Computed values

| Compound | System | Functional | Remark | Result |
|---|---|---|---|---|
| clean surface of Al₂O₃ in the amorphous phase | surface Al atom (bonded to 3 O, and to Cl of the adsorbate; 0.5 Å below the adsorbate-free surface's top heavy atom) beside intact adsorbed AlCl3, surface concentration Γ = 0.90 nm⁻² | r2SCAN ΔSCF on r2SCAN+rVV10 geometries | its lab check passed, but had no case like this; one small patch, and a learned potential made the glass; partly dissociated, with a bond stretched by over 18%; a bond of the surface opens | core-level Al 2p3/2 binding-energy shift (relative to the substrate's own line) 0.77 eV; initial-state part of the Al 2p3/2 shift (relative to the substrate's own line) 0.68 eV; final-state (screening) part of the Al 2p3/2 shift (relative to the substrate's own line) 0.09 eV |
| hydroxylated hexagonal La2O3(0001), with 10.0 OH per nm² | Al atom (in C3H7AlO; bonded to O, and to 3 O of the surface) of the adsorbed product of the step O-H* + O-AlMe(OiPr)* → (O)2Al(OiPr)* + CH4 (earlier: AlMe2(OiPr) monomer binds at O-H and loses Me as CH4), coverage 0.83 per nm² | HSE06 ΔSCF on r2SCAN+rVV10 geometries | not checked against measurements; one of several forms of this termination; the surface is metastable, as it has a lower form; the product may have lower forms; a little less sure, as it converged slowly | core-level Al 2p3/2 binding-energy shift (relative to Al bonded to O and 2 C in gaseous AlMe2(OiPr)) -2.89 eV |
| AlN(101̄0) (clean surface) | surface Al atom (bonded to 3 N, and to N of the adsorbate; level with the adsorbate-free surface's top heavy atom) beside intact adsorbed SiH3(NiPr2), surface concentration Γ = 1.08 nm⁻² | PBEsol ΔSCF on r2SCAN+rVV10 geometries | its lab check passed, but had no case like this; at best metastable, as a reacted form is lower | core-level Al 2p3/2 binding-energy shift (relative to the substrate's own line) 0.50 eV |
| bare Cu(110) | Al atom (in C2H6Al; bonded to 2 C, and to 5 Cu of the surface) of the adsorbed product of the step AlMe3 → AlMe2* + Me*, coverage 0.93 per nm² | RPBE ΔSCF on r2SCAN+rVV10 geometries | not checked against measurements; the product may have lower forms | core-level Al 2p3/2 binding-energy shift (relative to Al bonded to 3 C in gaseous AlMe3, after adding the adsorbate-free surface's work function) -2.36 eV |